First-principles data

α-cristobalite SiO2(101) with 4.9 single silanols per nm², band of the O-H stretch of weakly hydrogen-bonded OH bonded to Si (3 modes per cell) at the reacting site before the step O-HfBr3* + H2O → O-HfBr2(OH)* + HBr (earlier: HfBr4 binds at O-H and loses Br as HBr), 1.6 nm² cell / rev-vdW-DF2 (remark: such values missed their lab check in r2SCAN+rVV10) / intensity-weighted mean harmonic frequency: 3626 cm⁻¹
Cu(111) (clean), band of the symmetric Ru-O stretch of O bonded to three Cu and Ru (mixed with the antisymmetric Cu-O stretch of O bonded to three Cu and Ru; one mode per cell) at the reacting site after the step RuO4 → RuO3* + O*, 0.9 nm² per periodic cell / DFT (PBEsol) (remark: such values missed their lab check in r2SCAN+rVV10; the product may have lower forms) / harmonic vibrational frequency: 579 cm⁻¹
bare Ru(0001), band of the antisymmetric C-H stretch of CH2 bonded to C and three Ru (one mode per cell) at the reacting site before the step Et* → CH2=CH2* + H* (earlier: Et is adsorbed alone), 1.0 nm² cell / rev-vdW-DF2 (remark: such values missed their lab check in r2SCAN+rVV10) / harmonic vibrational frequency: 2351 cm⁻¹
amorphous InGaZnO<sub>4</sub> surface carrying 6.9 × 10¹⁴ OH/cm², band of the Ga-O stretch of O bonded to Al, Ga and In (mixed with the Al-O stretch of O bonded to Al, Ga and In; skeletal bend at In bonded to five O; one mode per cell) at the reacting site before the step O-H* + O-AlMe2* → (O)2AlMe* + CH4 (earlier: AlMe3 monomer binds at O-H and loses Me as CH4), 1.2 nm² per periodic cell / rev-vdW-DF2 (remark: such values missed their lab check in r2SCAN+rVV10; one small patch, and a learned potential made the glass) / harmonic vibrational frequency: 743 cm⁻¹
Ir(111) (clean), band of the symmetric Ir-Si stretch of SiH bonded to three Ir (mixed with the bend of IrH bonded to 9 Ir and Si; 2 modes per cell) at the reacting site after the step SiH2Cl* → SiH2* + Cl* (earlier: SiH2Cl2 dissociates at its bond to Cl), 1.0 nm² per periodic cell / r²SCAN+rVV10 (remark: such values missed their lab check in r2SCAN+rVV10; one H had left the Si atom beforehand, which the equation doesn't show; the product may have lower forms) / intensity-weighted mean harmonic frequency: 454 cm⁻¹ / ω<sub>harm</sub> (D in place of H): 380 cm⁻¹
bixbyite diindium trioxide (Ia-3), silicon-magnesium pair (Si<sub>In</sub>–Mg<sub>In</sub>), charge 0, C1 symmetry, local vibrational mode: the highest of 6 found about its light atoms, mainly a stretch of O-Si / RPBE at r²SCAN's lattice (remark: its lab check passed, but had no case like this; the structure may be metastable in r2SCAN; further local modes may be missing) / harmonic frequency: 751 cm⁻¹
(2×1)-reconstructed Si(100) surface with each dimer atom capped by a single H, band of the antisymmetric Si-C stretch of CH3 bonded to Si (mixed with the rock of CH3 bonded to Si; 2 modes per cell) at the reacting site after the step Si-H* + SiMe3(NMe2) → Si-SiMe3* + HNMe2, 1.2 nm² per periodic cell / DFT (PBEsol) (remark: the product may have lower forms) / intensity-weighted mean harmonic frequency: 671 cm⁻¹
Mo(110) (clean), band of the skeletal bend at CH bonded to two C and three Mo (the highest in wavenumber of 5 such; one mode per cell) at the reacting site after the step Pt(MeCp)Me3 → Pt(MeCp)Me2* + Me*, 1.1 nm² per periodic cell / rev-vdW-DF2 (remark: such values missed their lab check in r2SCAN+rVV10; other bonds also changed, which the equation doesn't show; the product may have lower forms) / harmonic vibrational frequency: 661 cm⁻¹